Computed values

formula & case & theory & remark & result \\
\hline
MoBr₄* → MoBr₃* + Br* over Si-terminated tetragonal MoSi₂(112) in the presence of 6.5 CH₃ per nm² & 1.24 nm² cell & harmonic transition-state theory on rev-vdW-DF2 & this method missed its lab check on clean surfaces' barriers; the surface itself rearranges; the layer rearranges into a higher form than its reference, and a lower one may exist; an adsorbed state may be short-lived; the layer has a lower arrangement that the search missed; may include a further rebuilding of the surface; may be too fast, as any rise to the separated fragments isn't counted & log₁₀ of the forward rate constant kf (s⁻¹) at 200 °C 2.2; log₁₀ of the forward rate constant kf (s⁻¹) at 300 °C 3.6; log₁₀ of the forward rate constant kf (s⁻¹) at 400 °C 4.5 \\
Ruddlesden-Popper Sr5Ti4O13 with 2 La for Sr and 2 Sc for Ti in 2 formula units & lowest arrangement found, stress-free, space group P-1, the ideal Ruddlesden-Popper cell's axes a ≤ b & DFT (LDA) & the same calculation in PBEsol on the r2SCAN+rVV10 structure missed its lab check & aa component of the electronic dielectric tensor 5.48; ε^∞_bb 5.49; ε∞ (E ∥ c) 5.36 \\